DFT results

Fr2LiAlAs2 (Ibam) by r2SCAN+rVV10 => volume 29.9 Å³ per atom
C5 O1 Ti6 (C2/m, No. 12) by r2SCAN meta-GGA => interband ε2 (3 eV) 15, interband ε2 (5 eV) 11
Mg1 Rh4 Sc5 (P4/mmm, No. 123) by r2SCAN meta-GGA => permittivity at 633 nm (ε1) -4.6, permittivity at 633 nm (ε2) 12
ordered Rb₁.₅K₀.₅S (P4̄m2, No. 115) by r2SCAN+rVV10 => distance to the next valence band 0.00 eV
Br6 Ge1 Rb1 Sb1 (P312, No. 149) by r2SCAN+rVV10 => distance to the next valence band 0.09 eV
Ba1 Cu2 S3 Se1 Si1 (P1, No. 1) by r2SCAN meta-GGA => electron density of states mass 0.45 m_e, effective density of conduction states at 300 K 7.7e+18 per cm³, distance to the next conduction band 1.04 eV, hole mass 1.4 m_e, hole density of states mass 1.7 m_e, effective density of valence states at 300 K 5.5e+19 per cm³
Cu4 Gd4 Rb2 S9 (C2/m, No. 12) by r2SCAN meta-GGA => nearest neighbours (Cu–S) 2.33 Å, nearest neighbours (Gd–S) 2.70 Å, nearest neighbours (Rb–S) 3.23 Å
La2Ag3In4Ga (P-4m2) by r2SCAN meta-GGA => interband ε2 (3 eV) 13, interband ε2 (5 eV) 5.5
Ac1 Cs3 Se6 U2 (C2/m, No. 12) by r2SCAN+rVV10 => mean Bader charge (Cs) 0.77 e, mean Bader charge (Ac) 1.98 e, mean Bader charge (U) 1.85 e, mean Bader charge (Se) -1.33 e
Ga12 Pt1 Sc4 (Im3̄m, No. 229) by r2SCAN meta-GGA => interband ε2 (0.5 eV) 116, interband ε2 (0.75 eV) 69, interband ε2 (1 eV) 51, interband ε2 (1.25 eV) 50, interband ε2 (1.5 eV) 37, interband ε2 (2 eV) 24
Co2 Fe6 Ni1 Y3 (R3̄m, No. 166) by r2SCAN meta-GGA => electrons per atom (filled shells, Y 4d) 2.4, band centre from the Fermi level (filled shells, Y 4d) -2.29 eV, electrons per atom (filled shells, Fe 3d) 6.7, band centre from the Fermi level (filled shells, Fe 3d) -2.79 eV, electrons per atom (filled shells, Co 3d) 7.8, band centre from the Fermi level (filled shells, Co 3d) -2.76 eV
Ge2 Ni1 Pd1 Y1 (I4̄m2, No. 119) by r2SCAN meta-GGA => electrons per atom (filled shells, Y 4d) 2.0, band centre from the Fermi level (filled shells, Y 4d) -2.60 eV, electrons per atom (filled shells, Ni 3d) 8.9, band centre from the Fermi level (filled shells, Ni 3d) -1.80 eV, electrons per atom (filled shells, Pd 4d) 9.3, band centre from the Fermi level (filled shells, Pd 4d) -3.93 eV